La₂₂EuThCu₂₄Bi₃₂ (I4̄) by hybrid DFT (HSE06) → calculated bandgap energy 0.59 eV
Fe₆O₇ (P1) by r²SCAN+U+rVV10 (remark: the magnetic order is undecided) → net magnetization 0.08 μB per atom
KNiVS₄ (P4₂/mnm) by r²SCAN+U+rVV10 → volume 24.4 A^3/atom
Er20Ru5RhPt54 (I4), interstitial C by DFT (r2SCAN) → C binding energy (one added atom) 0.18 eV, change in cell volume induced by one extra carbon atom 7.5 Å3
Ba₃Y₄O₉ (101̄7) surface (R3) by DFT (r2SCAN) → surface energy σ 1.07 J/m²
Zr₃GaC₂Sb (R3m) by DFT (PBEsol) → shear modulus 78 GPa, Young's modulus E 197 GPa
Hf₂Zr₄SiBr₁₂ (P1̄) by r²SCAN+rVV10 → B0 33 GPa
Ni₂RuRe₃O₁₁F (Cm) by DFT (r2SCAN) → ΔHf -1.53 eV/atom
Pt₂Sc₂O₇ (Fd3̄m) by r²SCAN, with faces that a learned potential relaxed and DFT didn't → 5 nm particle formation energy from slabs optimized with a machine learning potential rather than DFT -1.960 eV/atom
Sr₃NiCu₂ (P3̄m1) by DFT (r2SCAN) → volume 30.4 A^3/atom
MgRh₃Ge₂ (Pnma) by DFT (r2SCAN) → shear modulus 45 GPa, Young's modulus E 120 GPa
BiSeCl (Pnma) by DFT (r2SCAN) → shear modulus 8 GPa, Young's modulus E 20 GPa
Cs₇Zn₁₂GaSe₁₆ (P1) by hybrid DFT (HSE06) → calculated band-gap energy (incl. SOC) 3.12 eV
Ti₂GaAl (100) surface (P4/mmm) by DFT (r2SCAN) → surface energy σ 1.70 J/m²
γ-In2Se3 (P61), (11-20) surface by HSE06, as a correction to r²SCAN+rVV10 (remark: a learned potential puts a cut that couldn't be used 0.11 J/m² lower) → ionisation energy calculated with HSE06 6.31 eV, HSE06 electron affinity 4.34 eV; vs expt.: In2Se3 (α): electron affinity 3.6 eV (nanostructure, 57 nm thick nanosheet)
HfZrSiS₂ (P4/nmm) by DFT (r2SCAN) → volume 17.4 A^3/atom